Calculated properties

Task: estimate the PET-MAD-S 1.6 (machine-learned potential) result for Li2BaSrBr6 [P4/mmm].
Answer: volume 27.0 A^3/atom